DFT results

1. orthorhombic Ba2Te2Se3S (Fmm2): DFT (PBEsol) (remark: doubtful: the cell and its end members may not have kept one structure) energy of mixing ΔE_mix (reference states: BaTeSe2 and BaTeS2, both in space group P4mm) 6.922 meV/atom
2. tetragonal LuRuSn (P4/nmm), with the lattice vectors of LaRuSn: DFT (PBEsol) c-axis resistivity scaling figure of merit (ρ0λ) 20.00 10⁻¹⁶ Ω m²
3. rhombohedral Rb3AuC4N4 (R3c): HSE06 hybrid DFT enthalpy of formation -0.17 eV atom⁻¹
4. rhombohedral BaAgIn2 (R3m): DFT (PBEsol) directionally averaged resistivity–mean free path product 19.31 10⁻¹⁶ Ω m², (ρλ)_ab 17.18 10⁻¹⁶ Ω m², c-axis resistivity scaling figure of merit (ρ0λ) 25.64 10⁻¹⁶ Ω m², Poisson's ratio (Voigt–Reuss–Hill average) 0.308, longitudinal acoustic velocity (polycrystalline average) 3.125 km s⁻¹, transverse sound velocity vt of the polycrystalline aggregate 1.647 km s⁻¹
5. orthorhombic SrNi2Si (Pmmn): PET-OMat-S (machine-learned potential) enthalpy of formation -0.49 eV atom⁻¹
6. monoclinic Al3ZnP2 (C2/m): PET-MAD-S 1.6 (machine-learned potential) enthalpy of formation 0.14 eV atom⁻¹
7. SrPb4Se5 (Immm): MACE-MPA-0 (machine-learned potential) enthalpy of formation -0.87 eV atom⁻¹
8. tetragonal SrAu2ZnSn (I-4m2): r2SCAN meta-GGA atomic volume 23.3 Å³/atom
9. rhombohedral BaRh2As (R-3m): r2SCAN meta-GGA (remark: without LO-TO splitting) ω_max(Γ) 211 cm⁻¹
10. hexagonal PdSn (P63/mmc): SOGGA DOS near EF (about ±0.2 eV) 0.453 states/eV per atom, Fermi velocity averaged over the Fermi surface 8.291 10⁵ m/s
11. tetragonal Zr2RuIn (P4/mmm): PET-MAD-S 1.6 (machine-learned potential) (remark: without LO-TO splitting) ω_max(Γ) 205 cm⁻¹
12. mohite (Cu2SnS3), under 9 GPa pressure: PET-MAD-S 1.6 (machine-learned potential) (remark: without LO-TO splitting) ω_max(Γ) 401 cm⁻¹
13. orthorhombic TaZr3CN3 (Pmm2): DFT (PBEsol) Hill shear modulus 172.8 GPa, E_Hill 429.9 GPa, Poisson's ratio (Voigt–Reuss–Hill average) 0.244, longitudinal acoustic velocity (polycrystalline average) 7.496 km s⁻¹, transverse sound velocity vt of the polycrystalline aggregate 4.360 km s⁻¹, Debye temperature from elastic constants 635.9 K
14. triclinic La5YMo2O12 (P1): DFT (PBEsol) (remark: not the ground state) atomic volume 15.4 Å³/atom
15. tetragonal B5N4As (I-4): PET-MAD-S 1.6+D3(BJ) (machine-learned potential) enthalpy of formation -0.63 eV atom⁻¹
16. tetragonal SrNiSiN (P4/nmm): r2SCAN meta-GGA enthalpy of formation -0.91 eV atom⁻¹
17. trigonal SnSiGe2 (P3m1): rSCAN (remark: doubtful: the average over energy may be far from the value at the Fermi level itself, and can even change the other way) DOS near EF (about ±0.2 eV) 0.050 states/eV per atom
18. cubic LiTiPdGa (F-43m): PBE0 computed minimum direct energy gap 2.281 eV
19. cubic La6LuScO2 (Fm-3m), (001)-plane biaxial strain: -1%: r2SCAN meta-GGA DOS near EF (about ±0.2 eV) 0.822 states/eV per atom, energy difference ΔE with respect to the unstrained lattice 1.687 meV/atom, mean in-plane stress σ∥ (positive = tensile) -0.995 GPa
20. CaPd7 (Fm-3m): HSE06 hybrid DFT bulk modulus B 136 GPa
21. Hg3SSeTe (Imm2): DFT (PBEsol) atomic volume 29.4 Å³/atom
22. A15 Ti3Pt: r2SCAN meta-GGA (remark: without LO-TO splitting) ω_max(Γ) 308 cm⁻¹
23. LiSnAs (P63mc): PBEsol+D3(BJ) enthalpy of formation -0.27 eV atom⁻¹
24. BeAg2GeTe4 (I-42m): PET-OMAD-S (machine-learned potential) atomic volume 28.1 Å³/atom
25. tetragonal Ag2CdSe4 (I41/a), under 2 GPa pressure: DFT (PBEsol) (remark: doubtful: the cell's symmetry or starting geometry may have kept it from a lower structure) computed energy gap 0.00 eV
26. BeMn3Se4 (Cm): DFT (PBEsol) longitudinal acoustic velocity (polycrystalline average) 3.939 km s⁻¹, transverse sound velocity vt of the polycrystalline aggregate 1.830 km s⁻¹, Debye temperature from elastic constants 221.6 K
27. orthorhombic Ag2SiS2Te (Imm2): r2SCAN meta-GGA computed minimum direct energy gap 1.150 eV
28. tetragonal Hf2TiInC (P4/mmm): DFT-LDA enthalpy of formation -0.58 eV atom⁻¹
29. tetragonal Cs2K2OBr2 (I4/mmm): DFT (PBEsol) C13 5.45 GPa, C33 25.10 GPa, C44 2.15 GPa, Poisson's ratio (Voigt–Reuss–Hill average) 0.316
30. hexagonal RbY2InS4 (P-6m2): WC computed energy gap 1.66 eV
31. tetragonal Ti2Ru3 (I4/mmm): DFT (PBEsol) C33 405.3 GPa, C44 97.51 GPa, ħω_p (directional average) 4.320 eV, free-carrier plasma energy in the ab plane 4.754 eV, Drude plasma energy ħω_p along the c axis 3.285 eV, directionally averaged resistivity–mean free path product 10.42 10⁻¹⁶ Ω m²
32. C54 TiGe2 (Fddd), -1.5% strain along the [001] axis, no transverse cell relaxation: WC DOS near EF (about ±0.2 eV) 0.352 states/eV per atom